Computed values

Task: estimate the r²SCAN+rVV10 result for XeF4 [P21/c, No. 14].
Answer: xenon 5p occupation number per atom 3.3, barycentre of the filled part of the Xe 5p band referenced to the valence band edge Ev -4.74 eV, fluorine 2p occupation number per atom 5.5 and barycentre of the filled part of the F 2p band referenced to the valence band edge Ev -2.89 eV

Task: estimate the DFT (r2SCAN) result for Y3MgIr3Zn2 [Amm2].
Answer: yttrium 4d occupation number per atom 2.2, normalized first moment of the occupied Y 4d projected density of states about EF -2.77 eV, iridium 5d occupation number per atom 8.4, normalized first moment of the occupied Ir 5d projected density of states about EF -2.45 eV, zinc 3d occupation number per atom 10 and normalized first moment of the occupied Zn 3d projected density of states about EF -7.22 eV

Q: What does DFT (r2SCAN) give for ZnAu2La3 [Cmmm, No. 65]?
A: The lanthanum 5d occupation number per atom is 2.3, the normalized first moment of the occupied La 5d projected density of states about EF is -2.12 eV, the lanthanum 4f occupation number per atom is 0.2, the normalized first moment of the occupied La 4f projected density of states about EF is -1.69 eV, the gold 5d occupation number per atom is 9.5 and the normalized first moment of the occupied Au 5d projected density of states about EF is -4.90 eV.

Q: What does DFT (r2SCAN) give for In6PtSr2 [P-3m1, No. 164]?
A: The platinum 5d occupation number per atom is 9.1, the normalized first moment of the occupied Pt 5d projected density of states about EF is -3.17 eV, the indium 5s occupation number per atom is 1.3, the normalized first moment of the occupied In 5s projected density of states about EF is -5.38 eV, the indium 5p occupation number per atom is 2.2 and the normalized first moment of the occupied In 5p projected density of states about EF is -2.74 eV.